Simulation summary

Crystal & Space group & System & Theory & Remark & Result \\
\hline
GeC & P63/mmc & -1.2% uniaxial strain along [0001] & GFN1-xTB (tight binding) & doubtful: it relaxed to a cell whose proportions differ from the given one's by over 8% & elastic strain energy 0.094 meV atom⁻¹; uniaxial stress σ (positive in tension) -0.124 GPa \\
Pb7SnSe8 & Fm-3m & +0.5% biaxial strain in the (001) plane & r2SCAN-L & - & elastic strain energy 0.561 meV atom⁻¹; average in-plane normal stress (+ tensile, − compressive) 0.647 GPa \\
C₇H₈S & #4 & +3.6% biaxial strain in the (010) plane, other dimensions held & r2SCAN+D3(BJ) & - & elastic strain energy 1.217 meV atom⁻¹; average in-plane normal stress (+ tensile, − compressive) 0.434 GPa \\
ordered Si₀.₅Ge₀.₃₇₅Sn₀.₁₂₅ & #25 & +4.5% biaxial strain in the (010) plane, other dimensions held & PBEsol & - & elastic strain energy 48.08 meV atom⁻¹; average in-plane normal stress (+ tensile, − compressive) 6.841 GPa \\
Pb2Cd2SnS5 & I4mm & +1% biaxial strain in the (110) plane, other dimensions held & PET-OMAD-S (machine-learned potential) & - & elastic strain energy 1.885 meV atom⁻¹; average in-plane normal stress (+ tensile, − compressive) 1.268 GPa \\
Ge₂Mn₂U & #139 & +3.6% biaxial strain in the (001) plane & HISS & doubtful & elastic strain energy 20.58 meV atom⁻¹; average in-plane normal stress (+ tensile, − compressive) 4.461 GPa \\
Al₄O₈Si & #12 & -2.4% biaxial strain in the (001) plane & rigid-ion Morse (force field) & - & elastic strain energy 11.98 meV atom⁻¹; average in-plane normal stress (+ tensile, − compressive) -8.393 GPa \\
KClF6 & R-3m & +1.6% biaxial strain in the (11-20) plane & r2SCAN & - & elastic strain energy 0.108 meV atom⁻¹; average in-plane normal stress (+ tensile, − compressive) 0.648 GPa \\
B₃GaN₂P₂ & - & two-dimensional crystal, +1% uniaxial strain in its plane, at right angles to a shortest lattice vector & r2SCAN & - & elastic strain energy 1.185 meV atom⁻¹; 2D uniaxial stress σ (positive in tension) 1.991 N/m \\
face-centered cubic Ag & - & +1.5% biaxial strain in the (111) plane, other dimensions held & MACE-MPA-0 (machine-learned potential) & - & elastic strain energy 4.496 meV atom⁻¹; average in-plane normal stress (+ tensile, − compressive) 2.528 GPa \\
Ba₂SnTe₃ & #15 & -1.5% biaxial strain in the (001) plane & PBEsol & - & elastic strain energy 3.564 meV atom⁻¹; average in-plane normal stress (+ tensile, − compressive) -0.955 GPa \\
Co2SiGe & Cm & +1.6% uniaxial strain along [001], other dimensions held & MACE-MPA-0 (machine-learned potential) & - & elastic strain energy 3.127 meV atom⁻¹; uniaxial stress σ (positive in tension) 4.895 GPa \\